Computed values

an O vacancy near the interface of Si4O5N2 on Si(001), 2.7 Å into the amorphous Si4O5N2 from interface 2, at a site bonded to 2 Si
functional: HISS
remark: one site in one model; a lower state of another sort isn't counted; the same calculation in HSE06 missed its lab check
effective correlation energy U (charge +1): -0.08 eV

amorphous HfO2 with 6.7×10¹⁴ OH/cm², reaction O-H* + HfCl4 → O-HfCl3* + HCl at a full inhibitor layer of acetic acid (bound by AcOH + OH* → C2H3O2* + H2O; 6.7 per nm²), less one molecule per cell,, A = 1.19 nm² per cell
functional: ωB97M-V//r²SCAN+rVV10
remark: not checked against measurements; one patch of a glass that a learned potential made
reaction energy (from the separated reactants to the separated products): -1.47 eV

elementary step MoI2* + * → MoI* + I* on Mo(110)
functional: rev-vdW-DF2
remark: this method puts whole depositions too far uphill; a bond is so stretched that an adsorbate may be little more than its pieces
reaction energy (each species adsorbed separately): -0.07 eV

transition state of the gas-phase silylation WH2Cp2 + SiH4 → WH2(SiH3)Cp + CpH, via the spin-triplet route
functional: ωB97X-D3(BJ)
net spin population on the first reactant's atoms: 1.92

gas-phase dissociation Ge(CH2tBu)Cl3⁻ → Ge(CH2tBu)Cl2⁻ + Cl
functional: ωB97M-V//ωB97X-D3(BJ)
remark: not checked against measurements
dissociation energy at 0 K: 2.33 eV

low-density a-InGaZnO4 (ρ = 4.75 g/cm³), In atom (with a share of the trapped electrons; neighbours O at 2.16, 2.19 and 2.23 Å; nearest metal Zn at 2.62 Å; 1.71 Å from the defect) at an O vacancy holding one H (charge -1; as H on metal; the missing O was bonded to 1 In, 1 Ga and 1 Zn; nearest metals In at 1.7 Å, Zn at 1.8 Å, Ga at 2.3 Å, In at 3.7 Å and In at 4.2 Å)
functional: r2SCAN meta-GGA
remark: such values missed their lab check, which had only other elements; a learned potential made the glass; metals trap two of the electrons, and in HSE06 such forms are almost never as stable as charge +1
quadrupole coupling C_Q of ¹¹⁵In: -417 MHz
field-gradient asymmetry η: 0.60

rutile TiO2, (100) film strained 50% of the way to the lattice of RhO2, space group Pnn2, the ideal rutile cell's axes
functional: r²SCAN+rVV10
remark: not checked against measurements; functionals disagree on whether it's polar; undoped rutile TiO2 comes out much too soft
mean polar displacement of Ti along a: 0.000 Å
mean polar displacement of Ti along b: 0.000 Å
mean polar displacement of Ti along c: 0.051 Å

Al on Hf's site in a stack of amorphous HfO2 between TaN(001) electrodes, 8.9 Å from the electrode's outer plane at interface 2, in the amorphous HfO2, at a site bonded to 6 O, 8.0×10¹³ per cm²
functional: r2SCAN meta-GGA
remark: one site in one model; the defect moves or rebonds away from this site; includes a wider rearrangement of the stack; far spins add noise; not checked against measurements
formation energy at the electrode's Fermi level (against fcc Al and hcp Hf): 0.95 eV

monoclinic zirconia (P2_1/c, no. 14), Te(O), oxygen site having 4 zirconium neighbours, mean distance 2.21 Å, excess of spin-up over spin-down worth 1 μB at charge +5 and 0 μB at charge +4, charge +4 relaxed to a metastable form
functional: HISS
remark: it has rearranged away from the named sites; one charge is never the lowest (negative U); an unsure charge correction; such values missed their lab check
vertical emission energy if radiative (electron capture at charge +5): 3.37 eV
vertical photoionization energy (electron release from charge +4): 5.38 eV

gas-phase ion-pair formation e⁻ + GeCl3(NMe2) → GeCl3⁻ + NMe2⁺ + e⁻
functional: PBE0-D3(BJ)//ωB97X-D3(BJ)
remark: not checked against measurements; a ground state's spin is unsure; the ion is taken intact, though it has a lower isomer
thermochemical threshold energy at 0 K: 7.85 eV

amorphous SiO2 with 4.1×10¹⁴ OH/cm², tricarbonyl(2,3-dimethylbutadiene)ruthenium adsorbed on a full inhibitor layer of butylphosphonic acid (bound by BuPO3H2 + OH* → PC4H10O3* + H2O; 3.4 per nm²), less one molecule per cell,, A = 1.45 nm² per cell
functional: transition-state theory on ωB97M-V//r²SCAN+rVV10
remark: not checked against measurements; one patch of a glass that a learned potential made; the slab has a lower form; with estimated vibrations
Arrhenius activation energy of molecular desorption (250 °C): 0.82 eV
log10 of the rate constant of molecular desorption in s⁻¹ (150 °C): 8.7
log10 of the rate constant of molecular desorption in s⁻¹ (250 °C): 10.6
log10 of the rate constant of molecular desorption in s⁻¹ (350 °C): 11.8

gas-phase ion-pair formation e⁻ + AlH3(NHMe2) → AlH3⁻ + HNMe2⁺ + e⁻
functional: PBE0-D3(BJ)//ωB97X-D3(BJ)
remark: not checked against measurements
thermochemical threshold energy at 0 K: 8.92 eV

wurtzite AlN co-doped with Sr (4.17% of cation sites) and Ti (4.17% of cation sites), σ = 0, single SQS configuration, Al44Sr2Ti2N48
functional: r2SCAN meta-GGA
remark: not checked against measurements
lattice constant a: 3.153 Å
lattice constant c: 5.023 Å

transition state for the gas-phase addition reaction MoO2I2 + H2 → Mo(OH)2I2, singlet PES
functional: ωB97X-D3(BJ)
H-H distance (breaking bond): 1.08 Å
H-H Mayer bond order (breaking bond): 0.41
H-O distance (forming bond): 1.27 Å
H-O Mayer bond order (forming bond): 0.45

hydroxylated α-Al2O3(0001), with 15.3 bridging OH per nm², O atom (in C10H14IrO4; bonded to C and Ir; O-C 1.28 Å, O-Ir 1.99 Å; one of 2 alike) of the adsorbed product of the step O-H* + Ir(acac)3 → O-Ir(acac)2* + Hacac, coverage 0.73 per nm²
functional: r²SCAN+rVV10
remark: the product may have lower forms
height above the adsorbate-free surface's top heavy atom: 2.4 Å

the aqueous cleavage of the Si-O bond of Si(OH)2(O⁻)-OSiH3 (a cluster model of SiO2 in an alkali) by water, 3 further explicit waters, in pure water, associative path
functional: ωB97M-V/SMD//B3LYP-D4
remark: this method missed its lab check
Gibbs energy barrier at 25 °C (largest rise from the reactants or any minimum reached first): 52.0 kJ/mol
log10 of the Eyring rate per bond in s⁻¹ (25 °C, in pure water): 3.7

gaseous Ru(CO)4
functional: ωB97X-D3(BJ)
dipole moment: 1.30 D

an isolated pair of neutral Ar and Cu atoms, lowest electronic state found, relative to the separate atoms
functional: scalar-relativistic CCSD(T)
remark: not checked against measurements
interaction energy (0.2 Å apart): 9825.3 eV
interaction energy (0.25 Å apart): 6102.2 eV
interaction energy (0.3 Å apart): 3928.4 eV
interaction energy (0.35 Å apart): 2637.3 eV
interaction energy (0.4 Å apart): 1849.9 eV
interaction energy (0.45 Å apart): 1349.2 eV

bare C54-TiSi2(001), C atom (bonded to 3 H and N; one of 8 alike) of intact adsorbed Hf(NMe2)4, coverage 0.64 per nm²
functional: r²SCAN ΔSCF on r²SCAN+rVV10 geometries
remark: its lab check passed, but had no case like this; the thin slab distorts; the surface is metastable, as it has a lower form
core-level C 1s binding energy (from the Fermi level, calibrated to one measured line): 285.58 eV

MoSi2 (molybdenum disilicide) (I4/mmm, no. 139), unsupported (110) film with a thickness of 1.13 nm, made, 5 atomic planes, ordered array of 5.6 H adatoms per nm² on the upper surface
functional: PBEsol on rescaled r²SCAN geometries
remark: not checked against measurements
adsorption energy per H atom (against ½ H2, negative if bound, without zero-point energy): -0.36 eV

W2C (ditungsten carbide) (P-31m, no. 162), diffusion of interstitial copper
functional: HSE06 on r²SCAN geometries
remark: not checked against measurements; a hybrid on so coarse a k-mesh is unreliable in a metal
migration barrier (within the (001) plane): 1.75 eV

methyl-terminated OSG (SiCOH) with Me/Si ≈ 0.33 (Si30C10O55H30 cell), one He atom, at the bottleneck of one cell, in a ring of 9 Si and 9 O atoms, centered 2.13 Å from the nearest atom of the unperturbed glass, shortest contact He–H 2.21 Å
functional: r²SCAN on r²SCAN+rVV10 geometries
remark: not checked against measurements; the glass is a bond-switching model; the top is approximate, as no saddle converged
barrier to permeation (highest point of the easiest path through the glass, relative to the free gas): 0.10 eV
barrier to diffusion (highest point of the easiest path through the glass, relative to the lowest site): 0.10 eV

defect complex of N_O and H near the interface of amorphous HfO2 on amorphous InGaZn4O7, 6.7 Å from interface 1 on the amorphous InGaZn4O7 side
functional: HSE06 hybrid DFT
remark: one site in one model; includes a wider rearrangement of the stack; the passivant doesn't stay bonded at the defect; not checked against measurements
binding energy (positive if bound) relative to a free H atom (charge +1 before and after): 3.37 eV

zinc-blende InAs (F-43m), Sb on As's site, neutral, 1e20 defects/cm³
functional: PBEsol (partly with r²SCAN force constants) + T-matrix and Boltzmann transport
remark: the same calculation in r2SCAN missed its lab check; the host's gap nearly or wholly closes in this functional
mean phonon-defect scattering rate from the force-constant change alone (0.5 THz): 0.0077 ns⁻¹
mean phonon-defect scattering rate from the force-constant change alone (1 THz): 0.50 ns⁻¹
mean phonon-defect scattering rate from the force-constant change alone (1.5 THz): 17 ns⁻¹
mean phonon-defect scattering rate from the force-constant change alone (2 THz): 9.0 ns⁻¹

gaseous SbH2(SiH3)⁺, doublet, cation of: dihydrido(silyl)antimony
functional: ωB97X-D3(BJ)
Sb-H distance (center to ligand): 1.672 Å
Sb-Si distance: 2.580 Å
H-Sb-H angle: 104 degrees
H-Sb-Si angle: 115 degrees

gaseous SnMe3(NMe2), name: (dimethylamido)trimethyltin
functional: ωB97M-V//ωB97X-D3(BJ)
remark: the ion is at best metastable
Sn 5p share of the extra electron's orbital in the relaxed anion: 36 %
Sn 5s share of the extra electron's orbital in the relaxed anion: 17 %
N 2p share of the extra electron's orbital in the relaxed anion: 15 %
C 2p share of the extra electron's orbital in the relaxed anion: 13 %
H 1s share of the extra electron's orbital in the relaxed anion: 6 %
C 2s share of the extra electron's orbital in the relaxed anion: 4 %

In-Ga-Zn oxide (amorphous, 2:2:1 metal atomic ratio), Ga atom (bonded to 5 O; 3.76 Å from the defect) at interstitial H (charge -1; as H on metal; nearest metals Ga at 1.5 Å, Ga at 2.5 Å, In at 2.6 Å, In at 3.0 Å and In at 3.1 Å)
functional: r2SCAN meta-GGA
remark: such values missed their lab check; a learned potential made the glass; usually not the lowest form at this charge; includes a lasting rearrangement of the glass
quadrupole coupling C_Q of ⁷¹Ga: -20.8 MHz
field-gradient asymmetry η: 0.25

La4Si4I3 (C2/m, no. 12), relaxed using the r2SCAN functional, b the shortest axis and a the longest
functional: r²SCAN + Boltzmann transport with a constant relaxation time
remark: this method missed its lab check on Hall coefficients for a constant mean free path; without dispersion, so weakly bound layers or chains may lie too far apart; may not be converged; so anisotropic that a polycrystal's value can lie far from the mean; numerically unsure, as it hardly conducts in one direction
ordinary weak-field Hall coefficient at 295 K (negative if electron-like) (averaged over directions): -2.02 ×10⁻¹⁰ m³/C

amorphous form of In2O3, In atom (bonded to 5 O and 1 H; to 6 O without the defect; 2.18 Å from the defect) at interstitial H (charge -1; as H on metal; nearest metals In at 1.8 Å, In at 2.0 Å, In at 2.2 Å, In at 3.0 Å and In at 3.4 Å)
functional: LAK on r²SCAN geometries
remark: such values missed their lab check, which had only other elements; a learned potential made the glass; usually not the lowest form at this charge; includes a lasting rearrangement of the glass
quadrupole coupling C_Q of ¹¹⁵In: 226 MHz

Pt (platinum) (Fm-3m, no. 225), Pt-site Zn impurity at the 60° dislocation (b = 1/2⟨110⟩), b = 1/2⟨110⟩, line direction ⟨110⟩, slip plane (111), defect spacing of 8.3 Å along the line
functional: RPBE on PBEsol geometries
remark: the same calculation in r2SCAN missed its lab check in other metals; only the best place tried, as it's hardly bound or is repelled
binding energy to the dislocation (positive if they attract): -0.01 eV

Σ73 (830)[001] symmetric tilt grain boundary in fcc Rh
functional: r2SCAN meta-GGA
remark: this method missed its lab check
grain boundary energy: 1.603 J/m²
excess volume per area: 0.37 Å

4H-SiC (P63mc), Co on Si's site, 4H polytype, charge 0, spin 1/2, on the hexagonal site of Si, about Cs symmetry, nucleus: Si with 4 C at 1.88 to 1.90 Å, 3.06 Å from the atom with the most spin, mean of 4 alike
functional: HSE06 hybrid DFT
remark: may be spin-contaminated; the isotropic part lacks core polarization
isotropic ²⁹Si hyperfine coupling a: -11.8 MHz
axial ²⁹Si hyperfine coupling b (A∥ = a + 2b): -0.83 MHz